{"formula": "aqueous [TiOCl2(OH)2]²⁻ ion", "case": "distorted trigonal bipyramidal, singlet", "xc": "B3LYP-D4/C-PCM with no outer waters", "shortest bond distance d(Ti–Cl) [Å]": 2.433, "max. Ti-Cl bond distance [Å]": 2.557, "Ti–O distance (terminal oxo) [Å]": 1.674, "d(Ti–OH) [Å]": 1.929}